* Nb on Mo's site beside N on S's site in free-standing monolayer 2H-MoS2: hybrid DFT (HSE06) (remark: not checked against measurements) formation energy when neutral (from bcc Nb, N2 gas, bcc Mo and α-S) 1.53 eV
* cross-layer V_Se–F_Se complex in freestanding single-layer 2H-WSe₂: r2SCAN+rVV10 (remark: not checked against measurements) uncharged-defect formation energy (μ from F₂ gas and solid Se) 2.02 eV
* Sn_S in free-standing monolayer 2H-WS₂: r2SCAN+rVV10 (remark: a lower bound, as the guest's own compounds aren't counted; not checked against measurements) E_form (neutral, W-rich, α-Sn reservoir) 2.20 eV, E_form (neutral, S-rich, α-Sn reservoir) 3.48 eV
* W on Mo's site beside an adatom of H in free-standing monolayer 2H-MoSe2: rev-vdW-DF2 (remark: the same atoms are lower as another defect; a lower bound, as the guest's own compounds aren't counted; not checked against measurements) ΔE_f(q = 0) at the Mo-rich limit, with μ_W set by W(bcc) and μ_H by H₂(g) 2.12 eV, ΔE_f(q = 0) at the Se-rich limit, with μ_W set by W(bcc) and μ_H by H₂(g) 0.27 eV